Calculations on Cs₅SnP₃ [P2₁/c] (temperature: 300) with Boltzmann equation in r2SCAN+rVV10 yield a r²SCAN+rVV10 κl,avg at T = 300 K of 0.26 W/mK, a minimum over directions of the lattice thermal conductivity κl at 300 K from r2SCAN Boltzmann transport of 0.24 W/mK, a lattice thermal conductivity anisotropy ratio κ_max/κ_min at 300 K (BTE, r2SCAN) of 1.14, an average phonon broadening relative to mode frequency at 300 K from the BTE with the r2SCAN functional of 5.04 % and a proportion of κL due to wave-like phonon tunnelling at 300 K (Boltzmann equation, r2SCAN) of 52.03 %. Calculations on Be₂PoTe [P3m1] (temperature: 300) with Boltzmann equation in r2SCAN+rVV10 yield a r²SCAN+rVV10 κl,avg at T = 300 K of 38.0 W/mK, a minimum over directions of the lattice thermal conductivity κl at 300 K from r2SCAN Boltzmann transport of 26.54 W/mK, a lattice thermal conductivity anisotropy ratio κ_max/κ_min at 300 K (BTE, r2SCAN) of 1.65, an average phonon broadening relative to mode frequency at 300 K from the BTE with the r2SCAN functional of 0.38 % and a proportion of κL due to wave-like phonon tunnelling at 300 K (Boltzmann equation, r2SCAN) of 0.08 %. With Boltzmann equation in r2SCAN+rVV10, we obtain for Tl₂BaSnTe₄ [P-42₁c] (temperature: 300) a r²SCAN+rVV10 κl,avg at T = 300 K of 0.27 W/mK, a minimum over directions of the lattice thermal conductivity κl at 300 K from r2SCAN Boltzmann transport of 0.24 W/mK, a lattice thermal conductivity anisotropy ratio κ_max/κ_min at 300 K (BTE, r2SCAN) of 1.23, an average phonon broadening relative to mode frequency at 300 K from the BTE with the r2SCAN functional of 4.94 % and a proportion of κL due to wave-like phonon tunnelling at 300 K (Boltzmann equation, r2SCAN) of 34.87 %. Calculations on CdInGaSnP₄ [I-4] (temperature: 300) with Boltzmann equation in r2SCAN+rVV10 yield a r²SCAN+rVV10 κl,avg at T = 300 K of 25.1 W/mK, a minimum over directions of the lattice thermal conductivity κl at 300 K from r2SCAN Boltzmann transport of 23.46 W/mK, a lattice thermal conductivity anisotropy ratio κ_max/κ_min at 300 K (BTE, r2SCAN) of 1.11, an average phonon broadening relative to mode frequency at 300 K from the BTE with the r2SCAN functional of 0.35 % and a proportion of κL due to wave-like phonon tunnelling at 300 K (Boltzmann equation, r2SCAN) of 0.18 %. With Boltzmann equation in r2SCAN+rVV10, we obtain for Pr₂O₂Te [I4/mmm] (temperature: 300) a r²SCAN+rVV10 κl,avg at T = 300 K of 9.1 W/mK, a minimum over directions of the lattice thermal conductivity κl at 300 K from r2SCAN Boltzmann transport of 4.38 W/mK, a lattice thermal conductivity anisotropy ratio κ_max/κ_min at 300 K (BTE, r2SCAN) of 2.60, an average phonon broadening relative to mode frequency at 300 K from the BTE with the r2SCAN functional of 1.10 % and a proportion of κL due to wave-like phonon tunnelling at 300 K (Boltzmann equation, r2SCAN) of 1.00 %. Calculations on CsNdO₂ [P6₃/mmc] (temperature: 300) with Boltzmann equation in r2SCAN+rVV10 yield a r²SCAN+rVV10 κl,avg at T = 300 K of 6.41 W/mK, a minimum over directions of the lattice thermal conductivity κl at 300 K from r2SCAN Boltzmann transport of 4.41 W/mK, a lattice thermal conductivity anisotropy ratio κ_max/κ_min at 300 K (BTE, r2SCAN) of 1.68, an average phonon broadening relative to mode frequency at 300 K from the BTE with the r2SCAN functional of 2.30 % and a proportion of κL due to wave-like phonon tunnelling at 300 K (Boltzmann equation, r2SCAN) of 3.00 %. With Boltzmann equation in r2SCAN+rVV10, we obtain for ordered Ge₀.₂₅Si₀.₇₅S₂ [P-4] (temperature: 300) a r²SCAN+rVV10 κl,avg at T = 300 K of 9 W/mK, a minimum over directions of the lattice thermal conductivity κl at 300 K from r2SCAN Boltzmann transport of 8.22 W/mK, a lattice thermal conductivity anisotropy ratio κ_max/κ_min at 300 K (BTE, r2SCAN) of 1.27, an average phonon broadening relative to mode frequency at 300 K from the BTE with the r2SCAN functional of 0.60 % and a proportion of κL due to wave-like phonon tunnelling at 300 K (Boltzmann equation, r2SCAN) of 1.00 %. With Boltzmann equation in r2SCAN+rVV10, we obtain for CuCdBe2AlTe5 [P1] (temperature: 300) a r²SCAN+rVV10 κl,avg at T = 300 K of 7.2 W/mK, a minimum over directions of the lattice thermal conductivity κl at 300 K from r2SCAN Boltzmann transport of 7.02 W/mK, a lattice thermal conductivity anisotropy ratio κ_max/κ_min at 300 K (BTE, r2SCAN) of 1.07, an average phonon broadening relative to mode frequency at 300 K from the BTE with the r2SCAN functional of 1.05 % and a proportion of κL due to wave-like phonon tunnelling at 300 K (Boltzmann equation, r2SCAN) of 0.72 %.